DFT results

Calculations on K2VS2F [P-3m1] with r2SCAN yield a density ρ of 2.92 g/cm³, a signed distance to the hull of all other phases (positive above) of 34 meV atom⁻¹ and a cohesive energy E_c of 4.05 eV atom⁻¹.

Calculations on Y4Si3Se [I4/mmm] with r2SCAN yield a density ρ of 4.36 g/cm³, a signed distance to the hull of all other phases (positive above) of 185 meV atom⁻¹, a cohesive energy E_c of 5.16 eV atom⁻¹ and a DOS(E_F) of 0.61 per eV per atom.

Calculations on La9Co2Pb3 [P-3m1] with r2SCAN yield a density ρ of 7.60 g/cm³, a signed distance to the hull of all other phases (positive above) of 22 meV atom⁻¹, a cohesive energy E_c of 4.26 eV atom⁻¹ and a DOS(E_F) of 0.79 per eV per atom.

With r2SCAN, we obtain for Cd5OS4 [I-4] a density ρ of 5.06 g/cm³, a signed distance to the hull of all other phases (positive above) of 39 meV atom⁻¹ and a cohesive energy E_c of 2.86 eV atom⁻¹.